Simulation summary

## beta-potassium bismuth sulfide
LAK results
remark: doubtful: it includes the strain energy of another functional's geometry
formation energy: -0.96 eV/atom

## Li3ZnSn (R3m)
PBEsol results
formation energy: -0.32 eV/atom

## lanthanum yttrium oxide (P-3m1, #164)
PBE+rVV10L results
remark: doubtful: it includes the strain energy of another functional's geometry
formation energy: -3.53 eV/atom

## Ga4Al2Sb2PN3 (Pm, #6)
PET-MAD-S 1.6 (machine-learned potential) results
formation energy: -0.29 eV/atom

## ordered Sc0.8Al0.1In0.1N (P4/m, #83)
MACE-MPA-0 (machine-learned potential) results
formation energy: -1.62 eV/atom

## KNa3Te2O6 (P-3)
LDA results
remark: doubtful: it includes the strain energy of another functional's geometry
formation energy: -1.70 eV/atom

## CaWO4 (I41/a)
PBE results
formation energy: -2.72 eV/atom
measured: formation enthalpy = -1640.2 kJ/mol (tetragonal, 298 K)

## ZrTaC2 (R-3m, #166)
PET-OMat-S (machine-learned potential) results
formation energy: -0.84 eV/atom

## SnIn2GeO6 (R3)
LAK results
remark: doubtful: it includes the strain energy of another functional's geometry
formation energy: -1.70 eV/atom

## ZrPtSe2Te2 (Pm, #6), isolated sheet, 1-layer-thick film
PBEsol results
remark: doubtful: it includes the strain energy of another functional's geometry
formation energy: -0.75 eV/atom

## Li2Pd7Pt5Cd2 (I-42m, #121)
PBEsol results
formation energy: -0.26 eV/atom

## B2Te5 (I4/m, #87)
PBE results
formation energy: 0.20 eV/atom

## MgFeO2 (R-3m, #166)
PBEsol results
formation energy: -1.86 eV/atom

## Ti2Mo3 (C2/m)
PET-MAD-S 1.6 (machine-learned potential) results
formation energy: -0.11 eV/atom

## RbAuCl3 (C2/m)
r²SCAN results
formation energy: -1.21 eV/atom

## Nb2CN (P-3m1, #164)
PBEsol results
formation energy: -0.98 eV/atom